First-principles data

Calculations on WCu (Pmma) with DFT-PBE yield an electronic density of states near the Fermi level (within about 0.2 eV) of 0.604 states/eV per atom and an average vF of 4.598 10⁵ m/s.
Calculations on cubic Sr2CrGeO6 (Fm-3m) with DFT-PBEsol yield an electronic density of states near the Fermi level (within about 0.2 eV) of 0.371 states/eV per atom, a spin polarization ratio near the Fermi energy of 100 % and a largest local magnetic moment (spin contribution) of 1.907 Bohr magnetons.
With revPBE, we obtain for NbW5IrPt (Pmm2) an electronic density of states near the Fermi level (within about 0.2 eV) of 1.045 states/eV per atom.
Calculations on an atomically thin sheet of CrNbSe4 (+1.2% biaxial strain in its plane) with PW91 yield an electronic density of states near the Fermi level (within about 0.2 eV) of 0.282 states/eV per atom, a spin polarization ratio near the Fermi energy of 20.71 %, a largest local magnetic moment (spin contribution) of 2.551 Bohr magnetons, a strain energy per atom of 1.572 meV/atom and an average in-plane stress (tensile positive) of 0.700 N/m.
Calculations on tetragonal CrTiN2 (P4/mmm) (+2.4% uniaxial strain along [001]) with DFT-PBEsol yield an electronic density of states near the Fermi level (within about 0.2 eV) of 0.407 states/eV per atom, an average vF of 4.912 10⁵ m/s, a spin polarization ratio near the Fermi energy of 4.30 %, a largest local magnetic moment (spin contribution) of 2.332 Bohr magnetons, a strain energy per atom of 8.660 meV/atom and an applied uniaxial stress (σ > 0 for tension) of 12.54 GPa.
With rSCAN, we obtain for tetragonal ZrTa2 (I4/mmm) (+1.5% uniaxial strain along [001]) an electronic density of states near the Fermi level (within about 0.2 eV) of 1.194 states/eV per atom.
With DFT-PBE, we obtain for CsCl-type cobalt monosilicide (Pm-3m) an electronic density of states near the Fermi level (within about 0.2 eV) of 0.830 states/eV per atom, an average vF of 2.490 10⁵ m/s, a spin polarization ratio near the Fermi energy of -57.83 % and a largest local magnetic moment (spin contribution) of 0.603 Bohr magnetons.
With DFT-PBEsol, we obtain for orthorhombic CoNbO4 (Cmmm) (at 15 GPa) an electronic density of states near the Fermi level (within about 0.2 eV) of 0.338 states/eV per atom.
With SCAN, we obtain for tetragonal MnFeNi6 (P4/mmm) (+1% biaxial strain in the (001) plane) an electronic density of states near the Fermi level (within about 0.2 eV) of 0.435 states/eV per atom, a spin polarization ratio near the Fermi energy of -33.76 % and a largest local magnetic moment (spin contribution) of 3.630 Bohr magnetons.
With DFT-r2SCAN, we obtain for tetragonal HfZrN2 (P4/mmm) (+2% uniaxial strain along [100]) an electronic density of states near the Fermi level (within about 0.2 eV) of 0.303 states/eV per atom, an average vF of 10.27 10⁵ m/s, a strain energy per atom of 5.020 meV/atom and an applied uniaxial stress (σ > 0 for tension) of 6.959 GPa.
With DFT-PBE, we obtain for Pt3Pd5 (Cmm2) (+1% biaxial strain in the (001) plane) an electronic density of states near the Fermi level (within about 0.2 eV) of 1.963 states/eV per atom.
Calculations on cubic Sn3SiGe4 (P-43m) (+1.6% biaxial strain in the (001) plane) with DFT-r2SCAN yield an electronic density of states near the Fermi level (within about 0.2 eV) of 0.018 states/eV per atom.
With DFT-PBEsol, we obtain for AgCo (R-3m) an electronic density of states near the Fermi level (within about 0.2 eV) of 1.088 states/eV per atom, a spin polarization ratio near the Fermi energy of -74.26 %, a largest local magnetic moment (spin contribution) of 1.821 Bohr magnetons, an intraband plasma frequency ωp (isotropic average) of 6.922 eV, an ωp (basal plane) of 7.095 eV and a bare c-axis plasma frequency ωp,c of 6.563 eV.
With rev-vdW-DF2, we obtain for MoReSe3Te (P3m1) (at 6 GPa) an electronic density of states near the Fermi level (within about 0.2 eV) of 0.553 states/eV per atom, a spin polarization ratio near the Fermi energy of 8.19 % and a largest local magnetic moment (spin contribution) of 0.261 Bohr magnetons.
Calculations on Ba2RuNbO6 (P4/mmm) (-1.5% biaxial strain in the (110) plane) with vdW-DF2 yield an electronic density of states near the Fermi level (within about 0.2 eV) of 0.292 states/eV per atom, a spin polarization ratio near the Fermi energy of -45.17 %, a largest local magnetic moment (spin contribution) of 0.805 Bohr magnetons, a strain energy per atom of 6.104 meV/atom and a mean in-plane stress σ∥ (positive = tensile) of -4.567 GPa.
Calculations on HfN (P63/mmc) with TPSS (remark: doubtful: the k-mesh, or the interpolation on it, may be too coarse) yield an electronic density of states near the Fermi level (within about 0.2 eV) of 0.257 states/eV per atom and an average vF of 5.342 10⁵ m/s.
With DFT-PBE, we obtain for Cu2Hg2N (P4/mmm) an electronic density of states near the Fermi level (within about 0.2 eV) of 0.361 states/eV per atom.
With DFT (LDA), we obtain for Ti2CS (P63/mmc) (at 4 GPa) an electronic density of states near the Fermi level (within about 0.2 eV) of 0.237 states/eV per atom.
With RPBE, we obtain for cubic TlBi (Pm-3m) an electronic density of states near the Fermi level (within about 0.2 eV) of 0.545 states/eV per atom and an average vF of 11.68 10⁵ m/s.
Calculations on CuInTe2 (R-3m) with r²SCAN+SOC yield an electronic density of states near the Fermi level (within about 0.2 eV) of 0.555 states/eV per atom and an average vF of 5.804 10⁵ m/s.
With DFT-PBEsol, we obtain for Cu2AgSn (Fm-3m) (+4.5% shear strain between [110] and [001]) an electronic density of states near the Fermi level (within about 0.2 eV) of 0.215 states/eV per atom, an average vF of 12.28 10⁵ m/s, a strain energy per atom of 6.078 meV/atom and a shear stress σs of 2.807 GPa.
Calculations on trigonal VNbCN (P3m1) (-1.5% biaxial strain in the (0001) plane) with DFT (LDA) yield an electronic density of states near the Fermi level (within about 0.2 eV) of 0.472 states/eV per atom and an average vF of 3.645 10⁵ m/s.
Calculations on monoclinic Hf2ZrNbN4 (P2/m) (+1.2% biaxial strain in the (001) plane) with DFT-PBE yield an electronic density of states near the Fermi level (within about 0.2 eV) of 0.377 states/eV per atom, a strain energy per atom of 4.582 meV/atom and a mean in-plane stress σ∥ (positive = tensile) of 5.208 GPa.
Calculations on orthorhombic SrCo2O3 (Cmmm) (+1.6% biaxial strain in the (010) plane) with DFT-PBE yield an electronic density of states near the Fermi level (within about 0.2 eV) of 0.872 states/eV per atom, a spin polarization ratio near the Fermi energy of -71.28 %, a largest local magnetic moment (spin contribution) of 1.541 Bohr magnetons, a strain energy per atom of 2.759 meV/atom and a mean in-plane stress σ∥ (positive = tensile) of 2.363 GPa.
Calculations on hexagonal Hf3Ru3As2P (P-6) (+1.5% biaxial strain in the (11-20) plane) with DFT-PBE yield an electronic density of states near the Fermi level (within about 0.2 eV) of 0.543 states/eV per atom.
Calculations on cubic PdSi (palladium monosilicide) (P213) with DFT (LDA) yield an electronic density of states near the Fermi level (within about 0.2 eV) of 0.313 states/eV per atom.
Calculations on tetragonal Sb2AlP2As (I-4m2) with DFT-PBE yield an electronic density of states near the Fermi level (within about 0.2 eV) of 0.249 states/eV per atom.
With DFT-PBE, we obtain for ZrTi2Si2Ge (Cmmm) (at 15 GPa) an electronic density of states near the Fermi level (within about 0.2 eV) of 0.497 states/eV per atom.
Calculations on trigonal AlBNSb (P3m1) (at 5 GPa) with DFT-PBE yield an electronic density of states near the Fermi level (within about 0.2 eV) of 0.097 states/eV per atom.
Calculations on orthorhombic Mn2NiHgAl4 (Pmmm) with DFT-PBE yield an electronic density of states near the Fermi level (within about 0.2 eV) of 0.479 states/eV per atom, a spin polarization ratio near the Fermi energy of -6.46 % and a largest local magnetic moment (spin contribution) of 2.479 Bohr magnetons.
Calculations on Ti2CrSi6 (C222) with r²SCAN+rVV10 yield an electronic density of states near the Fermi level (within about 0.2 eV) of 0.336 states/eV per atom.
Calculations on hexagonal CuSe (cupric selenide) (P63mc) with revTPSS yield an electronic density of states near the Fermi level (within about 0.2 eV) of 0.712 states/eV per atom, an average vF of 4.988 10⁵ m/s and an energy relative to the P63/mmc phase of 14.45 meV/atom.